{"formula": "Pd", "sg": "Fm-3m", "case": "in shear on (111) along [11-2], other stresses relaxed", "xc": "DFT (r2SCAN)", "remark": "a lower, probably false magnetic state was set aside", "τ_true at shear strain γ = 1.4% [GPa]": 0.37, "τ_true at shear strain γ = 3.5% [GPa]": 0.78, "τ_true at shear strain γ = 5.2% [GPa]": 0.98, "τ_true at shear strain γ = 7% [GPa]": 1.07, "τ_true at shear strain γ = 10.5% [GPa]": 1.19, "τ_true at shear strain γ = 14% [GPa]": 1.47}
{"formula": "Si", "sg": "Fd-3m, no. 227", "case": "ordered substitutional alloy with As occupying 1/8 of the Si sites, cell formula Si7As, SG P-43m, charge 0, shear plane (111), shear direction [11-2], other σij = 0", "xc": "DFT (r2SCAN)", "τ_true at shear strain γ = 1.4% [GPa]": 0.43, "τ_true at shear strain γ = 3.5% [GPa]": 0.90, "τ_true at shear strain γ = 7% [GPa]": 1.47, "τ_true at shear strain γ = 10.5% [GPa]": 2.05, "τ_true at shear strain γ = 14% [GPa]": 2.65, "τ_true at shear strain γ = 17.5% [GPa]": 3.49}
{"formula": "Ge", "sg": "Fd-3m, no. 227", "case": "(111)[11-2] shear at a constant hydrostatic pressure of 8 GPa, other stress components relaxed, stress and strain relative to the hydrostatic state", "xc": "DFT (r2SCAN)", "τ_true at shear strain γ = 21% [GPa]": 5.64, "τ_true at shear strain γ = 24.5% [GPa]": 5.71, "τ_true at shear strain γ = 28% [GPa]": 5.56}
{"formula": "B1 N1", "sg": "F-43m, no. 216", "case": "fully relaxed (111)[-1-12] shear deformation", "xc": "DFT-PBEsol", "τ_true at shear strain γ = 1.4% [GPa]": 4.88, "τ_true at shear strain γ = 3.5% [GPa]": 12.5, "τ_true at shear strain γ = 7% [GPa]": 25.7, "τ_true at shear strain γ = 10.5% [GPa]": 39.5, "τ_true at shear strain γ = 14% [GPa]": 53.4, "τ_true at shear strain γ = 17.5% [GPa]": 67.0}
{"formula": "Ir", "sg": "Fm-3m", "case": "in shear on (111) along [-1-12], other stresses relaxed", "xc": "RPBE", "remark": "past the first instability in r2SCAN", "τ_true at shear strain γ = 17.5% [GPa]": 26.8, "τ_true at shear strain γ = 19% [GPa]": 26.8, "τ_true at shear strain γ = 21% [GPa]": 26.6, "τ_true at shear strain γ = 24.5% [GPa]": 25.0}
{"formula": "Al1 N1", "sg": "P63mc, no. 186", "case": "ordered substitutional alloy with Sn occupying 1/8 of the Al sites, hexagonal wurtzite, P3m1-symmetric Al7SnN8 cell with no net charge, shear deformation in the (10-10)[-12-10] system, otherwise stress-free", "xc": "DFT-PBEsol", "τ_true at shear strain γ = 17.5% [GPa]": 13.6, "τ_true at shear strain γ = 21% [GPa]": 14.9, "τ_true at shear strain γ = 24.5% [GPa]": 15.2, "τ_true at shear strain γ = 26.2% [GPa]": 14.9, "τ_true at shear strain γ = 28% [GPa]": -14.1}
{"formula": "In1 P1", "sg": "F-43m, no. 216", "case": "fully relaxed (001)[100] shear deformation", "xc": "DFT-PBEsol", "τ_true at shear strain γ = 21% [GPa]": 8.39, "τ_true at shear strain γ = 24.5% [GPa]": 9.17, "τ_true at shear strain γ = 28% [GPa]": 9.42, "τ_true at shear strain γ = 31.5% [GPa]": 9.40, "τ_true at shear strain γ = 35% [GPa]": 8.28}
{"formula": "Ru", "sg": "P63/mmc, no. 194", "case": "fully relaxed (10-10)[-12-10] shear deformation", "xc": "DFT-PBEsol", "remark": "past the first instability in r2SCAN", "τ_true at shear strain γ = 14% [GPa]": 23.4, "τ_true at shear strain γ = 15.8% [GPa]": 24.4, "τ_true at shear strain γ = 17.5% [GPa]": 24.6, "τ_true at shear strain γ = 19.2% [GPa]": 24.1, "τ_true at shear strain γ = 21% [GPa]": 22.5}
{"formula": "ZnO", "sg": "P63mc", "case": "wurtzite structure, in shear on (0001) along [2-1-10], other stresses relaxed", "xc": "RPBE", "τ_true at shear strain γ = 1.4% [GPa]": 0.52, "τ_true at shear strain γ = 3.5% [GPa]": 1.30, "τ_true at shear strain γ = 7% [GPa]": 2.56, "τ_true at shear strain γ = 10.5% [GPa]": 3.74, "τ_true at shear strain γ = 14% [GPa]": 4.82, "τ_true at shear strain γ = 17.5% [GPa]": 5.75}
{"formula": "Mo", "sg": "Im-3m, no. 229", "case": "fully relaxed (112)[11-1] shear deformation", "xc": "RPBE", "remark": "past the first instability in r2SCAN", "τ_true at shear strain γ = 28% [GPa]": 19.0, "τ_true at shear strain γ = 31.5% [GPa]": 19.8, "τ_true at shear strain γ = 35% [GPa]": 20.4, "τ_true at shear strain γ = 38.5% [GPa]": 20.1, "τ_true at shear strain γ = 42% [GPa]": 18.1}
{"formula": "Al1 Ru1", "sg": "Pm-3m, no. 221", "case": "(110)[001] shear at a constant hydrostatic pressure of 8 GPa, other stress components relaxed, stress and strain relative to the hydrostatic state", "xc": "RPBE", "τ_true at shear strain γ = 1.4% [GPa]": 1.89, "τ_true at shear strain γ = 3.5% [GPa]": 4.69, "τ_true at shear strain γ = 7% [GPa]": 9.07, "τ_true at shear strain γ = 10.5% [GPa]": 12.8, "τ_true at shear strain γ = 14% [GPa]": 15.7, "τ_true at shear strain γ = 17.5% [GPa]": 17.7}
{"formula": "Al", "sg": "Fm-3m, no. 225", "case": "fully relaxed (111)[11-2] shear deformation", "xc": "DFT-PBEsol", "remark": "past the first instability in r2SCAN", "τ_true at shear strain γ = 17.5% [GPa]": 3.29, "τ_true at shear strain γ = 19.5% [GPa]": 3.36, "τ_true at shear strain γ = 21% [GPa]": 3.31, "τ_true at shear strain γ = 22.8% [GPa]": 3.20, "τ_true at shear strain γ = 24.5% [GPa]": 3.00}
{"formula": "Al1 Ni1", "sg": "Pm-3m, no. 221", "case": "fully relaxed (110)[001] shear deformation", "xc": "RPBE", "remark": "past the first instability in r2SCAN", "τ_true at shear strain γ = 21% [GPa]": 14.6, "τ_true at shear strain γ = 24.5% [GPa]": 14.7, "τ_true at shear strain γ = 28% [GPa]": 14.3}
{"formula": "Co1 Si2", "sg": "Fm-3m, no. 225", "case": "CaF2-type, under pure shear stress on (111) along [-1-12]", "xc": "DFT-PBEsol", "remark": "past the first instability in r2SCAN", "τ_true at shear strain γ = 14% [GPa]": 6.02, "τ_true at shear strain γ = 17.5% [GPa]": 7.07, "τ_true at shear strain γ = 21% [GPa]": 8.86, "τ_true at shear strain γ = 24.5% [GPa]": 10.5, "τ_true at shear strain γ = 28% [GPa]": 13.1, "τ_true at shear strain γ = 31.5% [GPa]": 15.9}
{"formula": "TaN", "sg": "P-6m2", "case": "WC-type structure, in shear on (0001) along [1-100], other stresses relaxed", "xc": "DFT-PBEsol", "τ_true at shear strain γ = 1.4% [GPa]": 3.56, "τ_true at shear strain γ = 3.5% [GPa]": 8.84, "τ_true at shear strain γ = 7% [GPa]": 17.2, "τ_true at shear strain γ = 10.5% [GPa]": 24.2, "τ_true at shear strain γ = 12.2% [GPa]": 26.7, "τ_true at shear strain γ = 14% [GPa]": 28.3}
{"formula": "Ca1 F2", "sg": "Fm-3m, no. 225", "case": "CaF2-type, under pure shear stress on (001) along [110]", "xc": "DFT (r2SCAN)", "τ_true at shear strain γ = 1.4% [GPa]": 0.49, "τ_true at shear strain γ = 3.5% [GPa]": 1.22, "τ_true at shear strain γ = 7% [GPa]": 2.41, "τ_true at shear strain γ = 10.5% [GPa]": 3.51, "τ_true at shear strain γ = 14% [GPa]": 4.52, "τ_true at shear strain γ = 17.5% [GPa]": 5.34}
{"formula": "Si2 Ti1", "sg": "Fddd, no. 70", "case": "structure type C54, axis convention c > a > b, shear plane (011), shear direction [0-11], other σij = 0", "xc": "DFT (r2SCAN)", "τ_true at shear strain γ = 1.4% [GPa]": 1.97, "τ_true at shear strain γ = 3.5% [GPa]": 4.85, "τ_true at shear strain γ = 7% [GPa]": 9.21, "τ_true at shear strain γ = 10.5% [GPa]": 13.3, "τ_true at shear strain γ = 14% [GPa]": 16.8, "τ_true at shear strain γ = 17.5% [GPa]": 18.9}
{"formula": "N1 Nb1", "sg": "Fm-3m, no. 225", "case": "fully relaxed (001)[110] shear deformation", "xc": "RPBE", "remark": "in r2SCAN the structure is unstable, or nearly so, even before it's strained", "τ_true at shear strain γ = 17.5% [GPa]": 10.3, "τ_true at shear strain γ = 21% [GPa]": 11.9, "τ_true at shear strain γ = 24.5% [GPa]": 14.2, "τ_true at shear strain γ = 28% [GPa]": 16.9, "τ_true at shear strain γ = 31.5% [GPa]": 20.1, "τ_true at shear strain γ = 35% [GPa]": 23.2}
{"formula": "C1 Si1", "sg": "P63mc, no. 186", "case": "4H, relaxed (pure) shear in the (0001)[2-1-10] system", "xc": "DFT (r2SCAN)", "τ_true at shear strain γ = 1.4% [GPa]": 2.42, "τ_true at shear strain γ = 3.5% [GPa]": 6.02, "τ_true at shear strain γ = 7% [GPa]": 11.8, "τ_true at shear strain γ = 10.5% [GPa]": 17.3, "τ_true at shear strain γ = 14% [GPa]": 22.2, "τ_true at shear strain γ = 17.5% [GPa]": 26.4}
{"formula": "As1 Ga1", "sg": "F-43m, no. 216", "case": "ordered substitutional alloy with Zn occupying 1/8 of the Ga sites, cell formula Ga7ZnAs8, SG F-43m, charge 0, shear plane (111), shear direction [11-2], other σij = 0", "xc": "RPBE", "τ_true at shear strain γ = 21% [GPa]": 4.09, "τ_true at shear strain γ = 24.5% [GPa]": 4.46, "τ_true at shear strain γ = 28% [GPa]": 4.74, "τ_true at shear strain γ = 31.5% [GPa]": 4.94, "τ_true at shear strain γ = 35% [GPa]": 5.05, "τ_true at shear strain γ = 38.5% [GPa]": 5.04}
{"formula": "B2 Zr1", "sg": "P6/mmm, no. 191", "case": "structure type AlB2, shear plane (0001), shear direction [2-1-10], other σij = 0", "xc": "DFT-PBEsol", "τ_true at shear strain γ = 21% [GPa]": 41.6}
{"formula": "Ta", "sg": "Im-3m", "case": "in shear on (110) along [1-10], other stresses relaxed", "xc": "RPBE", "τ_true at shear strain γ = 1.4% [GPa]": 0.64, "τ_true at shear strain γ = 3.5% [GPa]": 1.66, "τ_true at shear strain γ = 7% [GPa]": 3.29, "τ_true at shear strain γ = 8.8% [GPa]": 3.96, "τ_true at shear strain γ = 10.5% [GPa]": 4.36, "τ_true at shear strain γ = 12.2% [GPa]": 4.22}
{"formula": "C", "sg": "Fd-3m, no. 227", "case": "(111)[11-2] shear at a constant hydrostatic pressure of 4 GPa, other stress components relaxed, stress and strain relative to the hydrostatic state", "xc": "DFT (r2SCAN)", "τ_true at shear strain γ = 21% [GPa]": 84.6, "τ_true at shear strain γ = 24.5% [GPa]": 91.5, "τ_true at shear strain γ = 28% [GPa]": 96.3, "τ_true at shear strain γ = 31.5% [GPa]": 98.7, "τ_true at shear strain γ = 33.2% [GPa]": 97.5}
{"formula": "N4 Si3", "sg": "P63/m, no. 176", "case": "β-Si3N4 structure, (01-10)[2-1-10] shear, other stress components relaxed", "xc": "DFT (r2SCAN)", "τ_true at shear strain γ = 1.4% [GPa]": 1.71, "τ_true at shear strain γ = 3.5% [GPa]": 4.29, "τ_true at shear strain γ = 7% [GPa]": 8.62, "τ_true at shear strain γ = 10.5% [GPa]": 12.9, "τ_true at shear strain γ = 14% [GPa]": 17.0, "τ_true at shear strain γ = 17.5% [GPa]": 20.5}